Computed values

We ran RPBE//r²SCAN+rVV10 on the reaction In(CH3)2* → InCH3* + CH3(g) (desorption of a radical) at a surface As atom at the trench's edge on otherwise pristine GaAs(001)-(2×4)β2 (2.55 nm² cell) (remark: not checked against measurements; the surface rearranged as it relaxed) and found that its desorption energy (E_des) is 2.20 eV.
We ran LAK ΔSCF on r²SCAN geometries on an In atom (neighbours O at 2.04, 2.13, 2.14, 2.18 and 2.30 Å; nearest metal Zn at 3.14 Å; 3.21 Å from the defect) at interstitial H (charge +1; as a hydroxyl; nearest metals Zn at 2.5 Å, Zn at 2.6 Å, Zn at 2.6 Å, In at 2.7 Å and In at 3.2 Å) in low-density non-crystalline InGaZnO4 (mass density 5.24 g/cm³) (remark: not checked against measurements; a learned potential made the glass; includes a lasting rearrangement of the glass; without the cell's charged background, about 0.2 eV higher per unit of positive charge) and found that its In 3d core-level binding energy shift relative to the In average in the defect-free film is -0.09 eV.
When the first transition state in the aqueous cleavage of the Hf-O bond of Hf(OH)3-OHf(OH)3 (a cluster model of HfO2) by two HF (3 further explicit waters, etchant at 1 mol/L, its parts already together, a path on which the metal first binds the new group; at this point: Hf-F forms and H transfer) is calculated with ωB97M-V/SMD//B3LYP-D4, the Hf-O WBO (bond to leaving group) is 0.50, the intrinsic atomic orbital partial charge on the central hafnium atom is 1.80 e, the net atomic charge of the leaving O from IAO population analysis is -0.81 e and the Wiberg bond index of the forming Hf–F bond is 0.05.
When Mg diffusing interstitially in carbon (C) (space group Fd-3m) (path: the lowest for long-range travel, charge +2) is calculated with DFT-HSE06 (remark: the same calculation in r2SCAN missed its lab check), the lowest eigenvalue of the saddle-point elastic dipole tensor relative to the orientation-averaged ground state (positive for lattice expansion) is -24.2 eV, the intermediate principal component of the activation elastic dipole, saddle point minus orientation-averaged ground state (positive if it expands the crystal) is 17.8 eV and the ΔP_max, largest principal elastic dipole of the transition state after subtracting the orientation-averaged ground-state dipole (positive for dilatation of the crystal) is 17.8 eV.
When beryllium- and tin-codoped wurtzite GaN, with 25% and 25% of cation sites occupied, respectively (stress-free, one quasi-random Ga24Be12Sn12N48 cell) is calculated with DFT-r2SCAN (remark: not checked against measurements), the stiffened longitudinal acoustic velocity along c is 7.55 km s⁻¹.
When H interstitial near the Si(110) interface with SiO2 (5.2 Å into the amorphous SiO2 from interface 2, bonded to 1 O at charge +1, bonded to 1 Si at charge -1, Fermi level at the VBM of Si, against H2 molecules) is calculated with HISS (remark: one site in one model; its depth differs with its charge; not checked against measurements), the E^f (q = +1) is 0.25 eV and the E^f (q = -1) is 3.33 eV.
When CH3C(CH2)NH(ads) → CH3C(CH2)N(ads) + H(ads) on NiSi(111) with mixed Ni/Si termination is calculated with harmonic transition-state theory on r²SCAN+rVV10//rev-vdW-DF2 (remark: the same calculation in rev-vdW-DF2 missed its lab check on barriers), the log10 k_fwd (s⁻¹) at 200 °C is -1.3, the log10 k_fwd (s⁻¹) at 300 °C is 1.2, the log10 k_fwd (s⁻¹) at 400 °C is 3.0 and the log₁₀(k_−1/s⁻¹), reverse step, per site with θ = 1 for each reacting adsorbate, T = 300 °C is -0.8.
We ran ωB97X-D3(BJ) on gaseous PtCl(CO)2 (name: dicarbonylchloroplatinum) and found that its Pt–Cl distance is 2.270 angstrom, its shortest center-to-ligand Pt-C distance is 1.902 angstrom, its longest Pt–C distance from the central atom to a ligand is 1.944 angstrom, its C-Pt-C bond angle is 98 deg, its smallest C–Pt–Cl bond angle is 107 deg and its largest ∠C–Pt–Cl is 155 deg.
When a Si dangling bond (backed by two N and one O) with added Br near the interface of SiO2 on Si3N4 (0.7 Å into the amorphous Si3N4 from interface 2) is calculated with DFT-r2SCAN (remark: one site in one model; the site was built around H, so may be tight; a lower structure may be missing; not checked against measurements), the E_b(Br) at constant q = 0 (vs. free Br atom, E_b > 0 means bound) is 3.36 eV, the detachment energy of bromine as a free atom when the Fermi level lies at midgap of amorphous Si3N4 is 3.30 eV and the energy gain on capture of a free Br atom (positive if bound), Fermi level at the a-Si3N4 conduction band minimum is 1.53 eV.
When the reaction AlBr* + 2 F* → Al vacancy + AlF2Br(g) at a top Al atom (originally bonded to 4 F and 2 O) on amorphous AlOF (in a rebuilt form of the surface, 1.39 nm² cell) is calculated with ωB97M-V//r²SCAN+rVV10 (remark: not checked against measurements; one site of one small amorphous model), the etch product desorption energy is 5.45 eV.
When a Ga atom (with a share of the trapped electrons; neighbours O at 1.93, 1.95, 2.05 and 2.12 Å; nearest metal Zn at 2.66 Å; 1.61 Å from the defect) at an O vacancy (charge 0; the missing O was bonded to 1 Ga and 2 Zn; nearest metals Ga at 1.6 Å, Zn at 1.7 Å, Zn at 1.7 Å, Zn at 3.0 Å and Zn at 3.2 Å) in amorphous In-Ga-Zn-O (In:Ga:Zn = 5:1:3) is calculated with DFT-r2SCAN (remark: such values missed their lab check; a learned potential made the glass), the quadrupole interaction constant C_Q of the ⁷¹Ga nucleus is -12.3 MHz and the EFG tensor asymmetry is 0.29.
When Cu at the Σ5 symmetric tilt GB in bcc Mo with boundary plane (210) and tilt axis [001] (substituting for Mo, 1.13 solute atoms per nm²) is calculated with LAK + Landauer transport (remark: the same calculation in r2SCAN missed its lab check on pure metals' clean boundaries; may not be converged), the solute-induced increase in specific grain boundary resistance is -0.018 fΩ m², the specific resistance is 0.974 fΩ m², the electron reflection coefficient R (mean) is 53.2 % and the Landauer conductance per unit area is 0.5462 ×10¹⁵ S/m².